Computed values

Q: What does r2SCAN meta-GGA give for polar orthorhombic Hf0.5Zr0.5O2 (space group Pca2_1) with 9.38% of the cations replaced by Y and 9.38% by V (0 GPa, Hf13Zr13Y3V3O64 quasirandom supercell, single configuration, single domain, 1-axis on the long axis, 3-axis on the polarization vector as defined from cubic fluorite) (remark: not checked against measurements; the polar phase is strongly distorted)?
A: The piezoelectric modulus e31 is -2.71 C/m2, the piezoelectric modulus e32 is -2.21 C/m2, the piezoelectric modulus e15 is -0.71 C/m2 and the piezoelectric modulus e24 is 0.70 C/m2.